Computed values

hexagonal cobalt metal (Co) [No. 194], one-dimensional strain normal to (11-20), laterally clamped by PBEsol (remark: past the first instability in PBEsol) → true stress in tension at 12% strain 26.2 GPa, true stress in tension at 15% strain 28.0 GPa, true stress in tension at 18% strain 29.3 GPa, true stress in tension at 21% strain 30.4 GPa, true stress in tension at 24% strain 31.3 GPa, true stress in tension at 27% strain 32.0 GPa
cubic indium monophosphide (InP) [No. 216], uniaxial tension along [100] superimposed on a constant hydrostatic pressure of 4 GPa, other stress components relaxed, stress and strain relative to the hydrostatic state by PBEsol (remark: past the first instability in r2SCAN) → true stress in tension at 25% strain 18.3 GPa
PtAl2 [Fm-3m], fluorite-type structure, under a constant hydrostatic pressure of 8 GPa, in tension along [111], other stresses relaxed, stress and strain counted from the hydrostatic state by r2SCAN (remark: past the first instability in r2SCAN) → true stress in tension at 10% strain 11.4 GPa, true stress in tension at 12.5% strain 13.1 GPa, true stress in tension at 15% strain 15.1 GPa, true stress in tension at 17.5% strain 16.9 GPa, true stress in tension at 18.8% strain 17.4 GPa, true stress in tension at 20% strain 17.8 GPa
cubic hafnium(IV) carbide (HfC) [No. 225], stretched along [110], otherwise unconstrained by r2SCAN (remark: past the first instability in r2SCAN) → true stress in tension at 32.5% strain 59.7 GPa, true stress in tension at 35% strain 58.6 GPa